{"compound": "Cu₉Sn₈Bi₃", "space_group": "R3̄m", "method": "r2SCAN+rVV10", "volumetric mass density [g/cm³]": 8.89, "energy above the convex hull of competing phases [meV/atom]": 44, "cohesive energy [eV atom⁻¹]": 3.60, "electronic DOS g(E_F) [per eV per atom]": 0.34}
{"compound": "CsY₃Hf₂Zr₂N₈", "space_group": "R3̄m", "method": "r2SCAN+rVV10", "volumetric mass density [g/cm³]": 7.79, "energy above the convex hull of competing phases [meV/atom]": 26, "cohesive energy [eV atom⁻¹]": 6.71, "electronic DOS g(E_F) [per eV per atom]": 0.14}
{"compound": "FePd₃In", "space_group": "Cmmm", "method": "r²SCAN", "volumetric mass density [g/cm³]": 10.48, "energy above the convex hull of competing phases [meV/atom]": 37, "cohesive energy [eV atom⁻¹]": 4.23, "electronic DOS g(E_F) [per eV per atom]": 0.36}
{"compound": "BaY₂Hf₄S₁₂", "space_group": "C2/m", "method": "r2SCAN+rVV10", "volumetric mass density [g/cm³]": 4.81, "energy above the convex hull of competing phases [meV/atom]": 33, "cohesive energy [eV atom⁻¹]": 5.96}
{"compound": "LiMgOF", "space_group": "Pnma", "method": "r²SCAN", "volumetric mass density [g/cm³]": 2.94, "energy above the convex hull of competing phases [meV/atom]": 138, "cohesive energy [eV atom⁻¹]": 4.69}
{"compound": "Ba₄Al₆O₁₂Te", "space_group": "I4̄3m", "method": "r2SCAN+rVV10", "volumetric mass density [g/cm³]": 3.89, "energy above the convex hull of competing phases [meV/atom]": 0, "cohesive energy [eV atom⁻¹]": 6.21}
{"compound": "AgTaF6", "space_group": "Ia-3", "method": "r2SCAN+rVV10", "volumetric mass density [g/cm³]": 5.94, "energy above the convex hull of competing phases [meV/atom]": -36, "cohesive energy [eV atom⁻¹]": 5.05}
{"compound": "TiPt₂Cd", "space_group": "I4/mmm", "method": "r²SCAN", "volumetric mass density [g/cm³]": 14.30, "energy above the convex hull of competing phases [meV/atom]": 63, "cohesive energy [eV atom⁻¹]": 5.00, "electronic DOS g(E_F) [per eV per atom]": 0.19}